First-principles data

Nb2Ti4CN (space group P-3m1, trigonal)
functional: PET-OMat-S (machine-learned potential)
cell volume per atom: 14.3 Å3/atom